Calculated properties

rev-vdW-DF2 run on (100) TiRhSi surface (Pnma), film 6.2 angstroms in thickness (remark: doubtful: it includes the strain energy of another functional's geometry) finished: surface energy γ = 2.61 J/m^2
PBEsol run on (10-10) AlTiSiN surface (P63mc), film 4.9 angstroms in thickness (remark: doubtful: the cells may differ in a second way, such as a distortion that only some of them made, so their differences needn't come from the stated change) finished: surface energy γ = 1.43 J/m^2
r2SCAN run on (10-10) Co5Ni surface (P-62m), film 14.8 angstroms in thickness finished: surface energy γ = 2.53 J/m^2
PET-OMat-S (machine-learned potential) run on (010) GaAlS3 surface (Pnma), film 3.6 angstroms in thickness finished: surface energy γ = 0.22 J/m^2